DFT results

PBEsol ΔSCF on r2SCAN+rVV10 geometries predicts that a C atom (in C4H8O; bonded to 2 H and 2 C; one of 2 alike) of reacted butanal (turned into C4H9O2 (with OH from the slab, on Ti)) on TiN(111) with a complete O monolayer at the would-be N positions and 1/3 ML of H bound to O (adsorbed at an areal density of 1.08/nm²) (remark: not checked against measurements; an idealized termination; other products may be lower; the hole is probably overscreened in this small cell) has a core-level C 1s binding-energy shift (relative to C bonded to 2 H and 2 C in gaseous butanal, 1.52 and 1.52 Å from its heavy neighbours, after adding the adsorbate-free surface's work function) of -2.33 eV.
CCSD(T)//ωB97X-D3(BJ) gives the homogeneous gas-phase silylation step BBr3 + Si2H6 → BBr2SiH3 + SiH3Br (remark: not checked against measurements; its basis overbinds saddles with such heavy atoms, so the barrier is probably too low) a ΔH‡(298 K) relative to separated reactants on the singlet surface of 141.7 kJ mol⁻¹.